Simulation summary

crystal	case	theory	Ru Hirshfeld charge (first reactant) [e]	reacting I-H bond distance in reactant 2 [angstrom]	Mayer's bond order for the reacting iodine-hydrogen bond in the second-listed reactant	Hirshfeld charge at the I center of the second reactant [e]
the gas-phase oxidative addition Ru(Me-amd)2(CO) + HI → RuH(Me-amd)2I(CO)	Me-amd: N,N'-dimethylacetamidinate	ωB97X-D3(BJ)	0.47	1.61	0.99	-0.06